Magnesium on the silicon site next to beryllium on the silicon site in 4H-SiC [P63mc, #186] (Si(h)–Si(h) pair, M = 1 μB (q = -1), M = 0 μB (q = -2), metastable at q = -2) was studied in HSE06 (remark: the spin is unsure; such energies were too low in their lab check), where its vertical emission energy for radiative electron capture at charge state -1 equals 1.60 eV, its vertical photoionization energy for electron emission from charge state -2 equals 2.36 eV, its vertical optical emission energy, defect to valence band, charge -2 before capture equals 0.78 eV and its vertical photoionization energy for hole emission from charge state -1 equals 1.54 eV.
A missing oxygen atom next to carbon on the oxygen site in β-Ga2O3 [C2/m, #12] (4-fold Ga-coordinated O site (mean distance 2.01 Å) and 3-fold Ga-coordinated O site (mean distance 1.87 Å), total magnetic moment 1 μB for q = +3 and 0 μB for q = +2) was studied in HISS (remark: one charge is never the lowest (negative U); the pair isn't bound at some charges; such values missed their lab check), where its vertical emission energy for radiative electron capture at charge state +3 equals 2.20 eV and its vertical photoionization energy for electron emission from charge state +2 equals 4.92 eV.
Within r2SCAN, a tungsten interstitial in monoclinic HfO2 [P21/c, #14] (net magnetization 1 μB (q = +1), 0 μB (q = 0)) (remark: the spin is unsure; the host also self-traps holes; such energies were too low in their lab check) is found to have a vertical optical emission energy, defect to valence band, charge 0 before capture of 2.79 eV and a vertical photoionization energy for hole emission from charge state +1 of 4.41 eV.
Carbon on the silicon site in β-Si3N4 [P63/m, #176] (net magnetization 1 μB (q = -1), 0 μB (q = -2)) was studied in DD-r2SCAN (remark: one charge is never the lowest (negative U); such values missed their lab check), where its vertical emission energy for radiative electron capture at charge state -1 equals 0.29 eV, its vertical photoionization energy for electron emission from charge state -2 equals 4.19 eV, its vertical optical emission energy, defect to valence band, charge -2 before capture equals 2.76 eV and its vertical photoionization energy for hole emission from charge state -1 equals 6.66 eV.
Within DD-r2SCAN, Tc on Ti's site in rutile TiO2 [P42/mnm] (net spin 2 μB at charge -1 and 3 μB at charge -2) (remark: depends on the cell's size; the host also self-traps holes; such values missed their lab check) is found to have a vertical optical emission energy, defect to valence band, charge -2 before capture of 2.28 eV.
Within r2SCAN, an oxygen interstitial next to a substitutional aluminum dopant in Si (net magnetization 1 μB (q = 0), 0 μB (q = -1)) (remark: one charge is never the lowest (negative U); such energies were too low in their lab check) is found to have a vertical emission energy for radiative electron capture at charge state 0 of 0.63 eV and a vertical photoionization energy for hole emission from charge state 0 of 0.15 eV.
Within DD-r2SCAN, a carbon interstitial in monoclinic ZrO2 (total magnetization (μB): 1 for q = +3, 0 for q = +2, metastable minimum for q = +2) (remark: one charge is never the lowest (negative U); such values missed their lab check) is found to have a vertical emission energy for radiative electron capture at charge state +3 of 1.20 eV and a vertical photoionization energy for electron emission from charge state +2 of 4.90 eV.
Silicon on the hafnium site in ordered Hf0.5Zr0.5O2 [Pc, #7] (net magnetization 1 μB (q = -1), 0 μB (q = -2)) was studied in r2SCAN (remark: a lower electronic state was found; the host also self-traps holes; such energies were too low in their lab check), where its vertical optical emission energy, defect to valence band, charge -2 before capture equals 3.09 eV.
Within r2SCAN, a missing nitrogen atom next to gallium on the aluminum site in AlN (net magnetization 0 μB (q = +1), 1 μB (q = 0)) (remark: such energies were too low in their lab check) is found to have a vertical emission energy for radiative electron capture at charge state +1 of 0.65 eV, a vertical photoionization energy for electron emission from charge state 0 of 2.33 eV, a vertical optical emission energy, defect to valence band, charge 0 before capture of 2.58 eV and a vertical photoionization energy for hole emission from charge state +1 of 4.26 eV.